First-principles data

rhombohedral In2Ir2Mg3 [R-3m]; Ziman's formula (on r2SCAN's electron-phonon coupling, with PBEsol's spin-orbit correction); temperature coefficient of the phonon-limited resistivity at 300 K 0.347 % per K
orthorhombic Zr2HfN [Cmc21]; Ziman's formula (on r2SCAN's electron-phonon coupling, with PBEsol's spin-orbit correction); temperature coefficient of the phonon-limited resistivity at 300 K 0.386 % per K
cubic SnSc3N [Pm-3m]; Ziman's formula (on r2SCAN's electron-phonon coupling, with PBEsol's spin-orbit correction); temperature coefficient of the phonon-limited resistivity at 300 K 0.395 % per K
trigonal TaHfN [P3m1], spin-orbit: if heavy; Ziman's formula (on r2SCAN's electron-phonon coupling, with PBEsol's spin-orbit correction); temperature coefficient of the phonon-limited resistivity at 300 K 0.415 % per K
Ta3Zn3N [Fd-3m]; Ziman's formula (on r2SCAN's electron-phonon coupling, with PBEsol's spin-orbit correction); temperature coefficient of the phonon-limited resistivity at 300 K 0.366 % per K